First-principles data

Q: What does HSE06 on r²SCAN+rVV10 geometries give for Sr-doped tetragonal (P42/nmc) ZrO$_2$ with Sr on 3.12% of cation sites and compensating vacancies on 1.56% of O sites (lattice-matched to the polar phase's (111) plane under +1% biaxial strain, own minimum-energy orientation, cation disorder from a single Zr$_{31}$SrO$_{63}$ SQS) (remark: not checked against measurements)?
A: The theoretical band gap (counting any defect levels) is 5.55 eV.

Task: estimate the HSE06 on r²SCAN+rVV10 geometries result for monoclinic HfO$_2$ (P21/c) (at its own relaxed lattice constants).
Answer: theoretical band gap 5.71 eV

Q: What does DFT-HSE06 give for tetragonal (P42/nmc) ZrO2 with Y on 12.5% of the cation sites, Ge on 6.25% of the cation sites and compensating vacancies on 3.12% of the O sites (stress-free, one quasi-random Zr26Y4Ge2O62 cell) (remark: not checked against measurements; the tetragonal cell is distorted, and is tetragonal only on average)?
A: The theoretical band gap (counting any defect levels) is 5.62 eV.

Task: estimate the DFT (LDA) result for wurtzite ZnO with Ca on 4.17% of the cation sites (stress-free, one quasi-random Zn46Ca2O48 cell) (remark: the same calculation in HSE06 missed its lab check).
Answer: theoretical band gap (counting any defect levels) 0.94 eV

Task: estimate the DD-PBE0 on r²SCAN+rVV10 geometries result for a (001) superlattice of anatase TiO2 and SiO2 (1 and 1 cation planes in turn, stress-free, space group I-4m2) (remark: not checked against measurements).
Answer: theoretical band gap 3.94 eV

Q: What does DFT (LDA) give for P42/nmc-phase Hf$_{0.5}$Zr$_{0.5}$O$_2$ with 1.56% O-site vacancies left uncompensated (lattice-matched to the polar phase's (001) plane under 0% biaxial strain, own minimum-energy orientation, cation disorder from a single Hf$_{16}$Zr$_{16}$O$_{63}$ SQS) (remark: not checked against measurements)?
A: The theoretical band gap (counting any defect levels) is 1.25 eV.

Task: estimate the HSE06 on r²SCAN+rVV10 geometries result for polar o-Hf$_{0.5}$Zr$_{0.5}$O$_2$ with 3.12% of the cations replaced by Ca and 1.56% of the O sites left vacant as compensation (uniform cation-plane-crossing switching path through Pbcm (oxygen crosses), (111) film, ε$_{biax}$ = -1%, one quasirandom Zr$_{16}$Hf$_{15}$CaO$_{63}$ cell).
Answer: theoretical band gap (at the transition state) 4.78 eV

Q: What does HSE06 on r²SCAN+rVV10 geometries give for wurtzite-structure GaN containing 8.33 at.% calcium and 8.33 at.% hafnium relative to total cations (fully relaxed Ga$_{40}$Ca$_4$Hf$_4$N$_{48}$ supercell, one special quasi-random structure) (remark: this method missed its lab check)?
A: The theoretical band gap (counting any defect levels) is 2.94 eV.